First-principles data

We ran rev-vdW-DF2 on the band of the bend of OH bonded to Si (mixed with the motion of the slab's own bonds; Si-O stretch of OH bonded to Si; 8 modes per cell) on α-cristobalite SiO2(101) with 4.9 single silanols per nm² (1.6 nm² cell) (remark: such values missed their lab check in r2SCAN+rVV10) and found that its harmonic wavenumber (intensity-weighted mean) is 938 cm-1.

When the band of the bend of SiH bonded to three Si (4 modes per cell) at the reacting site before the step SiH2Cl2(g) → SiH2Cl* + Cl* (at two bonded surface atoms (bare Ge and bare Ge)) on otherwise hydrogen-covered silicon (110) face (in-plane cell area of 1.3 nm²) is calculated with rev-vdW-DF2, the harmonic wavenumber (intensity-weighted mean) is 603 cm-1.